According to vdW-DF2, Al3InP2Sb2 [R3m] has a hole eff. mass (directional harmonic avg.) of 0.207 m₀.
At the BEEF-vdW level, AgLiTl2I2Cl2 [Pmm2] (remark: doubtful) shows a hole eff. mass (directional harmonic avg.) of 1.309 m₀.
According to rVV10, a two-dimensional (2D) nanosheet of MoWTe4 [Cmm2] (2L) (remark: doubtful) has a hole eff. mass (directional harmonic avg.) of 0.546 m₀.
According to DFT (r2SCAN), In4AsPSb2 [I-4] (remark: doubtful: the gap is so narrow that the bands may be inverted) has a hole eff. mass (directional harmonic avg.) of 0.045 m₀.
At the r2SCAN+D3(BJ) level, NbK3Se2Te2 [Fmm2] shows a hole eff. mass (directional harmonic avg.) of 0.763 m₀.
At the SCAN level, BiCa8As3O2 [Amm2] shows a hole eff. mass (directional harmonic avg.) of 0.323 m₀.
At the DFT (r2SCAN) level, InSc2Y3N6 [C2/m] shows a hole eff. mass (directional harmonic avg.) of 0.484 m₀.
According to OFR2, AuAgCs2F6 [I4/mmm] has a hole eff. mass (directional harmonic avg.) of 1.233 m₀.
According to mBEEF, BiBaLi [P6_3/mmc] has a hole eff. mass (directional harmonic avg.) of 0.187 m₀.
At the WC level, a two-dimensional (2D) nanosheet of GeSe [R-3m] (3L) shows a hole eff. mass (directional harmonic avg.) of 0.258 m₀.
According to DFT (r2SCAN), Al3GaAs2Sb2 [Cm] has a hole eff. mass (directional harmonic avg.) of 0.189 m₀, a polycrystalline shear modulus in the Voigt-Reuss-Hill approximation of 38.29 GPa, an E_Hill of 95.60 GPa, a VRH Poisson's ratio of 0.248, an empirical Vickers hardness estimate of 5.781 GPa and a polycrystalline P-wave velocity of 5.128 km s⁻¹.
At the DFT (PBEsol) level, AlIn2As3 [C222_1] shows a hole eff. mass (directional harmonic avg.) of 0.078 m₀, a polycrystalline shear modulus in the Voigt-Reuss-Hill approximation of 30.52 GPa, an E_Hill of 78.45 GPa, a VRH Poisson's ratio of 0.285 and an empirical Vickers hardness estimate of 4.609 GPa.